Simulation summary

BiLa5Ru2 [I4/mcm] was studied in r2SCAN, where its 400–700 nm absorption cross section per volume of a sphere in water in the small-particle limit equals 14 μm²/μm³ and its 700–1350 nm absorption cross section per volume of a sphere in water in the small-particle limit equals 6.7 μm²/μm³.